First-principles data

DFT-HSE06 gives the Ca2PtAu (010) surface (#38) (slab thickness = 5.8 Å) a computed band gap of 0.00 eV.

PET-OMat-S (machine-learned potential) predicts that Ti2Ru3Ga (#123) has a bulk modulus of 201 GPa.

WC predicts that the Sc6MoAs2 (10-10) surface (#189) (slab thickness = 6.3 Å) (remark: doubtful) has a work function of 2.37 eV.

r²SCAN+rVV10 predicts that WCoNi (#5) has a density of states within about 0.4 eV of the Fermi level of 0.876 states/eV per atom.

SevenNet-l3i5 (machine-learned potential) predicts that Ga5PAs4 (#119) has an elastic constant C44 of 39.91 GPa, a Poisson's ratio (Hill average) of 0.285, a Vickers hardness (empirical estimate) of 4.805 GPa, a longitudinal speed of sound in a polycrystal of 4.657 km/s, a transverse speed of sound in a polycrystal of 2.552 km/s and an elastic Debye temperature of 297.5 K.

DFT-PBEsol gives Hf5Fe4Al (#123) a lattice constant a of 3.113 Å, a lattice constant c of 16.10 Å, a density of 12.17 g/cm³, a mean distance to the nearest neighbour of 2.697 Å and a shortest distance between two atoms of 2.658 Å.

DFT-PBEsol gives the Co3PdNi2 (110) surface (#123) (slab thickness = 7.1 Å) a surface energy of 2.42 J/m2.

DFT-r2SCAN gives a thin film exposing the (100) face of Cd3Zn2S5 (≈8-Å-thick layer, film plane {110} in the underlying cubic frame, outermost S exchanged for Se) an electron affinity of 3.84 eV.

vdW-DF3-opt2 gives the HfSn2GeO8 (100) surface (#65) (slab thickness = 9.9 Å) a computed band gap of 1.19 eV.

DFT-r2SCAN predicts that Sr3LaPt8 (#8) has a lattice constant a of 9.589 Å, a lattice constant b of 5.536 Å and a lattice constant c of 9.557 Å.

DFT-PBEsol gives Ta4Nb3N7 (#187) a computed gap between filled and empty levels of 0.000 eV.

DFT-PBEsol gives Cd substituting for Al (site 2 of 2) in Ti12NiAl3 (#123) (substituted fraction x = 1/6) a density of states within about 0.4 eV of the Fermi level of 1.259 states/eV per atom.